Calculated properties

tetragonal Ba3Mn4Zn4As4Te5 (space group P-4m2)
functional: r2SCAN+rVV10
density: 5.76 g/cc
decomposition energy (negative if stable): 29 meV/atom
cohesive energy: 3.50 eV per atom

triclinic Cs40Na10CrAg9Bi20 (space group P-1)
functional: r²SCAN
density: 4.73 g/cc
decomposition energy (negative if stable): 13 meV/atom

monoclinic BiPtO4 (space group C2/c)
functional: r2SCAN+rVV10
density: 10.70 g/cc
decomposition energy (negative if stable): 89 meV/atom
cohesive energy: 4.26 eV per atom
electronic density of states at the Fermi level N(EF): 0.45 per eV per atom

cubic NbMn (space group Pm-3m)
functional: r²SCAN
density: 8.64 g/cc
cohesive energy: 4.81 eV per atom
electronic density of states at the Fermi level N(EF): 0.297 per eV per atom

orthorhombic Ba2PF (space group Pbca)
functional: r²SCAN
density: 4.59 g/cc
decomposition energy (negative if stable): 6 meV/atom
cohesive energy: 4.42 eV per atom

orthorhombic Y2NiSiO6 (space group Pnma)
functional: r2SCAN+U
density: 4.75 g/cc
decomposition energy (negative if stable): 107 meV/atom

tetragonal TbSn3Bi5 (space group P4/nmm)
functional: r2SCAN+rVV10
density: 9.01 g/cc
decomposition energy (negative if stable): 83 meV/atom
electronic density of states at the Fermi level N(EF): 0.35 per eV per atom

orthorhombic In2NbO3 (space group Cmcm)
functional: r²SCAN
density: 5.74 g/cc
decomposition energy (negative if stable): 189 meV/atom
cohesive energy: 5.06 eV per atom
electronic density of states at the Fermi level N(EF): 0.31 per eV per atom